Calculated properties

When Bi_6 supported on β-Si$_3$N$_4$ (10$\bar{1}$0) with 4.5 NH$_2$ per nm² and 4.5 NH per nm² (unreacted with the surface) is calculated with HSE06+D3(BJ)//r²SCAN+rVV10 (remark: the same calculation in r2SCAN+rVV10 missed its lab check), the relative energy of the upright or heaped isomer with respect to the flat-lying isomer is -1.73 eV.
We ran HSE06+D3(BJ)//r²SCAN+rVV10 on a 6-atom Pd cluster on bare wurtzite ZnO(10-10) (unreacted with the surface) (remark: the same calculation in r2SCAN+rVV10 missed its lab check) and found that its relative energy of the upright or heaped isomer with respect to the flat-lying isomer is -0.34 eV.
When an adsorbed molybdenum cluster of 6 atoms on clean monoclinic WO$_3$(001) (unreacted with the surface) is calculated with HSE06+D3(BJ)//r²SCAN+rVV10 (remark: the same calculation in r2SCAN+rVV10 missed its lab check; may include a change of the surface itself; an atom lies within the surface; the flat form isn't level), the relative energy of the upright or heaped isomer with respect to the flat-lying isomer is -1.39 eV.
When a 2-atom cluster of cobalt on an α-cristobalite SiO$_2$(101) slab terminated with 4.9 single silanols nm⁻² (unreacted with the surface) is calculated with HSE06+D3(BJ)//r²SCAN+rVV10 (remark: the same calculation in r2SCAN+rVV10 missed its lab check; may include a change of the surface itself), the relative energy of the upright or heaped isomer with respect to the flat-lying isomer is -0.14 eV.
When the RuAl(110)-supported Au_5 cluster (bare support) (unreacted with the surface) is calculated with r²SCAN+rVV10 (remark: this method missed its lab check; the program warned about an electronic state; the slab's magnetism may be an artefact), the relative energy of the upright or heaped isomer with respect to the flat-lying isomer is 0.39 eV.
We ran rev-vdW-DF2 on a 4-atom Bi cluster on the hydroxylated m-HfO$_2$ ($\bar{1}$11) surface, with terminal and bridging OH coverages of 2.3 and 2.3 nm⁻² (unreacted with the surface) (remark: the same calculation in r2SCAN+rVV10 missed its lab check; the flat form isn't level) and found that its relative energy of the upright or heaped isomer with respect to the flat-lying isomer is -0.95 eV.
When a 2-atom Mg cluster on Si(100)-(2×1), with one H on each dimer atom (unreacted with the surface) is calculated with GGA-PBEsol (remark: the same calculation in r2SCAN+rVV10 missed its lab check), the relative energy of the upright or heaped isomer with respect to the flat-lying isomer is 0.35 eV.
We ran r²SCAN+rVV10 on Zn_5 supported on hydroxylated α-Al$_2$O$_3$ (0001) with 15.3 bridging OH/nm² (unreacted with the surface) (remark: this method missed its lab check; the flat form isn't level) and found that its relative energy of the upright or heaped isomer with respect to the flat-lying isomer is -0.56 eV.
When niobium cluster (n = 4) on a monolayer MoTe$_2$ support (unreacted with the surface) is calculated with GGA-PBEsol (remark: the same calculation in r2SCAN+rVV10 missed its lab check), the relative energy of the upright or heaped isomer with respect to the flat-lying isomer is -0.58 eV.
When a bismuth cluster of 2 atoms on Ru(0001) precovered with a complete H layer in fcc threefold hollows (unreacted with the surface) is calculated with GGA-PBEsol (remark: the same calculation in r2SCAN+rVV10 missed its lab check), the relative energy of the upright or heaped isomer with respect to the flat-lying isomer is 2.65 eV.
We ran r²SCAN+rVV10 on a 2-atom Zn cluster on TiN(111) terminated by a complete O layer at the positions of the next N layer (unreacted with the surface) (remark: this method missed its lab check; an idealized termination) and found that its relative energy of the upright or heaped isomer with respect to the flat-lying isomer is 0.29 eV.